Simulation summary

thallium lead manganese chloride TlPbMn$_2$Cl$_8$ in P$\bar{3}$, trigonal / hybrid DFT (HSE06) / computed smallest direct gap: 0.72 eV / bandgap calculated with spin–orbit coupling (SOC): 0.61 eV
intermetallic Ba$_2$InSn$_6$ in P$\bar{3}$m1, trigonal / DFT (r2SCAN) / EFG tensor eigenvalue V$_{zz}$ for Ba: -2.86 ×10²¹ V/m² / asymmetry parameter η of the Ba EFG tensor: 0.00 / size of the Ba NMR quadrupolar coupling C$_Q$: 16.3 MHz / maximum barium nuclear quadrupole resonance (NQR) frequency: 8.16 MHz / EFG tensor eigenvalue V$_{zz}$ for In: -3.99 ×10²¹ V/m² / asymmetry parameter η of the In EFG tensor: 0.00
intermetallic Mg$_2$RhAl in P4mm, tetragonal / DFT (r2SCAN) / enthalpy of formation: -0.5 eV per atom
intermetallic Ag$_4$AuZn$_8$ in Pmm2, orthorhombic / DFT (r2SCAN) / per-atom electron population of the occupied Ag(4d) states: 9.9 / occupied Ag 4d band center relative to the Fermi level: -5.42 eV / per-atom electron population of the occupied Au(5d) states: 9.8 / occupied Au 5d band center relative to the Fermi level: -4.91 eV / per-atom electron population of the occupied Zn(3d) states: 10 / occupied Zn 3d band center relative to the Fermi level: -7.89 eV
intermetallic Ni$_2$PtCu in I4/mmm, tetragonal / DFT (r2SCAN) / stiffness matrix element C$_{11}$: 279 GPa / stiffness matrix element C$_{12}$: 183 GPa / stiffness matrix element C$_{13}$: 177 GPa / stiffness matrix element C$_{33}$: 285 GPa / stiffness matrix element C$_{44}$: 109 GPa / stiffness matrix element C$_{66}$: 108 GPa
intermetallic La$_4$Co$_2$Ni$_5$ in P2/m, monoclinic / DFT (r2SCAN) / average Bader charge of La: 1.24 e / average Bader charge of Co: -0.59 e / average Bader charge of Ni: -0.76 e
titanium tantalum phosphide TiTaP$_2$ in P$\bar{3}$m1, trigonal / DFT (r2SCAN) / bare conduction-electron plasma energy E$_p$: 4.26 eV / minimum unscreened ħω_p over polarizations: 4.07 eV / energy of the lowest plasmon mode: 20.75 eV / solar absorptivity of the opaque material: 44 % / daylight transmission at 10 nm thickness: 24 % / bandwidth of hyperbolic dispersion: 0.00 eV
palladium rhodium oxide Pd$_2$RhO$_4$ in C2/m, monoclinic / DFT (r2SCAN) / Pd 4d projected DOS at the Fermi level (states/eV per Pd atom): 0.13 / Rh 4d projected DOS at the Fermi level (states/eV per Rh atom): 0.58 / O 2p projected DOS at the Fermi level (states/eV per O atom): 0.18
LiCeClF$_4$ in C2/m, monoclinic / r²SCAN + SOC / energy separation of the spin-split valence bands: 0.00 meV / valence-band spin-splitting coefficient α: 0.00 eV Å / energy separation of the spin-split conduction bands: 0.00 meV / spin-splitting parameter α of the conduction band: 0.00 eV Å
intermetallic Ba$_3$Au$_4$ in Cmcm, orthorhombic / DFT (r2SCAN) / computed bandgap energy: 0.0 eV
intermetallic Mg$_2$IrGa$_3$ in P6$_3$/mmc, hexagonal / DFT (r2SCAN) / R at λ = 450 nm: 51 % / R at λ = 550 nm: 51 % / R at λ = 633 nm: 50 % / R at λ = 650 nm: 50 %
strontium iron niobium oxide Sr$_2$FeNbO$_6$ in P2$_1$/c, monoclinic / r²SCAN+U / net spin moment: 0.0 μ_B/atom
Y5BiSe5 in C2/m / r²SCAN+rVV10 / per-atom electron population of the occupied Y(4d) states: 2.0 / per-atom electron population of the occupied Bi(6s) states: 1.5 / occupied Bi 6s band center relative to the Fermi level: -11.87 eV / per-atom electron population of the occupied Bi(6p) states: 3.8 / occupied Bi 6p band center relative to the Fermi level: -3.14 eV / per-atom electron population of the occupied Se(4p) states: 4.7
KBaUS4 in I4mm / r²SCAN+rVV10 / enthalpy of formation: -1.9 eV per atom
Li2PdTeO6 in Pnn2 / DFT (r2SCAN) / ΔE(VB1–VB2): 0.00 eV
copper arsenide Cu$_{11}$As$_3$ in Amm2, orthorhombic / DFT (r2SCAN) / enthalpy of formation: 0.0 eV per atom